Task: estimate the GW (G0W0 from PBE) result for Mo2SSe3 (P3m1) (ε_biax = -3% in the (0001) plane).
Answer: theoretical band-gap energy 1.3 eV

Task: estimate the r2SCAN+D3(BJ) result for C18H10Cl2N2O4 (P21/c) (at a pressure of 4.5 GPa).
Answer: theoretical band-gap energy 0.0 eV

Task: estimate the MGGAC result for Pb4SSe2Te (I-4m2).
Answer: theoretical band-gap energy 0.6 eV

Q: What does GGA-PBEsol give for Cd3Zn2Se3Te2 (R3m) (remark: doubtful: the gap is so narrow that the bands may be crossed or inverted)?
A: The theoretical band-gap energy is 0.1 eV.

Q: What does DFT-LDA give for CIP (Pmmn)?
A: The theoretical band-gap energy is 2.7 eV.

Q: What does HSE give for CrB-type GaLa?
A: The theoretical band-gap energy is 0.0 eV.

Task: estimate the r2SCAN-L result for Zr3Ti3Pb2 (P-6m2).
Answer: theoretical band-gap energy 0.0 eV

Q: What does DFT-LDA give for Ti6ZnGa (Pm-3) (+1.5% biaxial strain in the (001) plane)?
A: The theoretical band-gap energy is 0.0 eV.